First-principles data

With r2SCAN, we obtain for In2AlSe4 (P-421m) a density of states within about 0.4 eV of the Fermi level of 0.289 states/eV per atom and an energy relative to the I-42m order of 44.30 meV/atom.
Calculations on V3S2Te4 (P3m1) (ferromagnetic) with r2SCAN+rVV10 yield a density of states within about 0.4 eV of the Fermi level of 0.445 states/eV per atom, a spin polarisation near the Fermi level of 5.48 % and a largest spin moment on one atom of 1.302 μB.
With rev-vdW-DF2, we obtain for TiNb2MoS8 (Imm2) (external pressure of 0.5 GPa) a density of states within about 0.4 eV of the Fermi level of 0.650 states/eV per atom.
Calculations on FeIr3 (Pm-3m) (-0.8% axial strain in the [001] direction) with PBEsol+SOC yield a density of states within about 0.4 eV of the Fermi level of 1.093 states/eV per atom, a largest spin moment on one atom of 2.217 μB and a largest orbital moment on one atom, in size of 0.100 μB.